DFT results

r²SCAN+D3(BJ) run on trigonal AsSCl (P3m1, No. 156) finished: mean electron mass = 0.50 m_e
DFT-PBEsol run on LaPdGa2Si (Imm2), (010) surface, 12.6 Å film finished: work function = 3.9 eV
DFT (r2SCAN) run on MgCd2HgTe4 (P3m1) finished: volume = 35 Å³/atom
DFT-PBEsol run on tetragonal V5Se4 (101) (I4/m, No. 87), 6.2 Å thick finished: density of states within about 0.2 eV of the Fermi level = 0.726 states/eV per atom